{"compound": "Ru(CF3C(O)CC(CF3)O)/Ru(0001)", "method": "optB88-vdW//rev-vdW-DF2", "remark": "the same calculation in rev-vdW-DF2 missed its lab check", "formation energy (against Ru(s), H2O(g), CH4(g), HF(g) and H2(g)) [eV]": 9.19}